DFT results

We ran r2SCAN with HSE06 band edges on a magnesium interstitial (Mgᵢ) in hexagonal lanthanum sesquioxide (best-case growth conditions for incorporation, μ_Mg = -0.07 eV with the elemental standard state as zero) (remark: a lower state may be missing; not checked against measurements) and found that its formation energy in the +2 charge state with the Fermi level at the valence band maximum is -4.85 eV and its formation energy (E_F = E_g/2) is 0.44 eV.

We ran RPBE on Si substituting for Ti at the coincidence interface of C54 TiSi2(001) with Ti-terminated TiN(111) (one antisite atom per 1.38 nm², matched at 7:19 surface cells, rotated by 4.2°, TiN strained by -3.1% and -3.6%, with a the shortest axis and c the longest) (remark: not checked against measurements; an idealized interface, with no sites tried inside the TiN; the host has moments that may be an artifact; the interface was relaxed in a higher electronic state) and found that its energy of the solute at its most stable segregation site minus that on a substitutional site in bulk TiSi₂ is -3.09 eV.